DFT results

iPrOH adsorbed on hydroxylated β-Ga2O3(010), with 5.8 terminal OH and 5.8 bridging OH per nm² (non-dissociative adsorption, θ = 0.73 nm⁻²) was studied in ωB97M-V//r2SCAN+rVV10 (remark: not checked against measurements), where its E_ads (negative for stable adsorption) equals -1.16 eV. Within RPBE//rev-vdW-DF2, Ti(CH3)Cl3 adsorbate on gamma-TiAl(110) (Al termination) precovered with Cl at 8.8 nm⁻² (cell cross-section 1.37 nm^2) (remark: the same calculation in rev-vdW-DF2 missed its lab check on clean surfaces; the surface itself rearranges; the layer rearranges into a lower form than its reference; an adsorbed state may be short-lived; the search may have missed a lower arrangement of the layer; may include a further rebuilding of the surface; the layer is metastable) is found to have an adsorption energy (negative values indicate binding) of 0.43 eV. CO2 adsorbed on fluorinated bixbyite In2O3(111), with 3.4 bridging F per nm² (coverage 0.56 per nm², intact) was studied in rev-vdW-DF2//r2SCAN+rVV10 (remark: not checked against measurements; a bond of the surface opens), where its E_ads (negative for stable adsorption) equals -0.15 eV. Within optB88-vdW//rev-vdW-DF2, SiH3Cl adsorbed on Si-terminated C54-TiSi2(111) precovered with 3.9 (Cp) per nm² (cell cross-section 1.82 nm^2) (remark: the same calculation in rev-vdW-DF2 missed its lab check on clean surfaces; the layer has a lower arrangement that the search missed) is found to have an adsorption energy (negative values indicate binding) of -0.51 eV. Within RPBE-D3//r2SCAN+rVV10, Cl2 adsorption on OH- and H-covered Ge(100)-2×1, one OH and one H per dimer, all OH on the same side of the row (non-dissociative adsorption, θ = 0.78 nm⁻²) (remark: not checked against measurements; at best metastable, as a reacted form is lower in r2SCAN+rVV10) is found to have an E_ads (negative for stable adsorption) of -0.40 eV. Within rev-vdW-DF2, SiH3N(CH3)2 adsorbed on the Ni/Si-terminated (111) surface of NiSi precovered with 1.9 dmap per nm² (1.54 nm² cell, dmap: 1-dimethylamino-2-propoxide) (remark: this method missed its lab check on clean surfaces; an adsorbed state may be short-lived; the layer has a lower arrangement that the search missed) is found to have an adsorption energy (negative values indicate binding) of -1.00 eV. CoF2 adsorbed on Co/Si-terminated CoSi2(110) was studied in rev-vdW-DF2 (remark: this method missed its lab check; some starts fell apart, so it may be short-lived), where its adsorption energy (negative values indicate binding) equals -2.69 eV and its energy of formation from Co(s), HF(g) and H2(g) equals -0.22 eV. Within optB88-vdW//rev-vdW-DF2, CH2CHCH2-precovered Rh(111) (3.0 CH2CHCH2 per nm²) with adsorbed H2O2 (cell cross-section 1.01 nm^2) (remark: the same calculation in rev-vdW-DF2 missed its lab check on clean surfaces) is found to have an adsorption energy (negative values indicate binding) of -0.64 eV.